DFT results

crystal & symmetry & case & theory & remark & surface energy [J/m²] \\
\hline
monoclinic Tl$_{6}$Cd$_{2}$Br$_{3}$Cl$_{7}$(22$\bar{1}$) surface & Cm & - & r2SCAN+rVV10 & - & 0.27 \\
monoclinic Ti$_{10}$O$_{19}$(110) surface & C2/m & - & PBEsol & - & 0.65 \\
tetragonal Cu$_{15}$TaNb$_{4}$S$_{20}$(001) surface & P$\bar{4}$2m & alternative termination & r²SCAN & - & 0.49 \\
trigonal Al$_{3}$SbTe$_{2}$(11$\bar{2}$3) surface & P3m1 & - & r2SCAN+rVV10 & - & 0.61 \\
W4B3 & C2/m & (20-1) surface & r²SCAN & - & 2.97 \\
monoclinic Ag$_{3}$SbTe$_{4}$(20$\bar{1}$) surface & C2/m & - & r2SCAN+rVV10 & - & 0.53 \\
monoclinic NiAlO$_{2}$(10$\bar{1}$) surface & C2/m & - & r²SCAN & - & 1.10 \\
tetragonal TlGa$_{8}$Al$_{7}$As$_{16}$(211) surface & I$\bar{4}$2m & - & r²SCAN & - & 0.90 \\
trigonal NiGa$_{3}$(02$\bar{2}$1) surface & P$\bar{3}$m1 & spin-paired calculation & r²SCAN & perhaps lowered by a distortion & 1.15 \\
Dy10TiSi9O34 & Cm & (31-2) surface & r²SCAN & may be polar & 1.40 \\
orthorhombic La$_{4}$Ga$_{6}$O$_{15}$(011) surface & Ima2 & - & r²SCAN & - & 1.21 \\
rhombohedral HfCl$_{2}$(11$\bar{2}$0) surface & R3m & - & r2SCAN+rVV10 & - & 0.90 \\